DFT-r2SCAN gives rhombohedral B₂C₃O₂Ti₆ (space group R3̄m) a ρ_ph(300 K) along the best-conducting direction (r2SCAN) of 14.24 uOhm cm, a maximum-to-minimum directional resistivity ratio from the r²SCAN functional of 4.40, an electron-phonon resistivity at 77 K in the Ziman approximation of 0.95 uOhm cm, a temperature coefficient of resistivity (TCR) due to electron-phonon scattering at 300 K, calculated with r2SCAN of 0.465 % per K, a Drude relaxation time at 300 K (r2SCAN) of 14.0 fs and a Drude plasma frequency calculated with r2SCAN of 4.27 eV.

DFT-r2SCAN predicts that rhombohedral Os₄ReZr₅ (space group R3̄m) has a ρ_ph(300 K) along the best-conducting direction (r2SCAN) of 3.13 uOhm cm, a maximum-to-minimum directional resistivity ratio from the r²SCAN functional of 1.12, a Ziman resistivity ρ_e-ph at T = 77 K (r²SCAN) of 0.47 uOhm cm, a temperature coefficient of resistivity (TCR) due to electron-phonon scattering at 300 K, calculated with r2SCAN of 0.366 % per K, a Drude relaxation time at 300 K (r2SCAN) of 52.6 fs and a Drude plasma frequency calculated with r2SCAN of 5.36 eV.

DFT-r2SCAN gives cubic Ca₃InN (space group Pm3̄m) a ρ_ph(300 K) along the best-conducting direction (r2SCAN) of 28.03 uOhm cm, a maximum-to-minimum directional resistivity ratio from the r²SCAN functional of 1.00, a Ziman resistivity ρ_e-ph at T = 77 K (r²SCAN) of 5.08 uOhm cm, a temperature coefficient of resistivity (TCR) due to electron-phonon scattering at 300 K, calculated with r2SCAN of 0.359 % per K, a Drude relaxation time at 300 K (r2SCAN) of 12.1 fs and a Drude plasma frequency calculated with r2SCAN of 3.80 eV.

DFT-r2SCAN gives orthorhombic AuCa₂Cu₉ (space group Pmmm) a ρ_ph(300 K) along the best-conducting direction (r2SCAN) of 4.90 uOhm cm, a maximum-to-minimum directional resistivity ratio from the r²SCAN functional of 1.77, a Ziman resistivity ρ_e-ph at T = 77 K (r²SCAN) of 1.17 uOhm cm, a temperature coefficient of resistivity (TCR) due to electron-phonon scattering at 300 K, calculated with r2SCAN of 0.356 % per K, a Drude relaxation time at 300 K (r2SCAN) of 18.6 fs and a Drude plasma frequency calculated with r2SCAN of 6.23 eV.

DFT-r2SCAN predicts that orthorhombic MoN₄V₃ (space group Fmm2) has a ρ_ph(300 K) along the best-conducting direction (r2SCAN) of 8.85 uOhm cm.

DFT-r2SCAN gives orthorhombic CaMgPd₂Sr (space group Pnma) a ρ_ph(300 K) along the best-conducting direction (r2SCAN) of 20.04 uOhm cm, a maximum-to-minimum directional resistivity ratio from the r²SCAN functional of 1.44, a Ziman resistivity ρ_e-ph at T = 77 K (r²SCAN) of 4.55 uOhm cm, a temperature coefficient of resistivity (TCR) due to electron-phonon scattering at 300 K, calculated with r2SCAN of 0.349 % per K, a Drude relaxation time at 300 K (r2SCAN) of 14.2 fs and a Drude plasma frequency calculated with r2SCAN of 3.86 eV.

DFT-r2SCAN predicts that tetragonal Ir₈Lu₃MgSc₄ (space group P4/mmm) has a ρ_ph(300 K) along the best-conducting direction (r2SCAN) of 2.56 uOhm cm.

DFT-r2SCAN gives trigonal Mo₂Tc (space group P3̄m1) a ρ_ph(300 K) along the best-conducting direction (r2SCAN) of 25.45 uOhm cm, a maximum-to-minimum directional resistivity ratio from the r²SCAN functional of 1.18, a Ziman resistivity ρ_e-ph at T = 77 K (r²SCAN) of 4.54 uOhm cm, a temperature coefficient of resistivity (TCR) due to electron-phonon scattering at 300 K, calculated with r2SCAN of 0.359 % per K, a Drude relaxation time at 300 K (r2SCAN) of 2.9 fs and a Drude plasma frequency calculated with r2SCAN of 7.72 eV.